| compound | space group | case | functional | remark | result |
|---|---|---|---|---|---|
| Hf₂Co₃Ge | - | film, in (10-10) orientation,, about 9 Å thick (on the ordered crystal's own axes), with Cu for the outermost Co | r2SCAN meta-GGA | - | computed band gap 0.00 eV |
| Ca5Y3S8 | R-3m | neutral Y vacancy, 32-atom cell, from the pure elements | HSE06 hybrid DFT | doubtful: it includes the strain energy of another functional's geometry | defect formation energy 1.57 eV |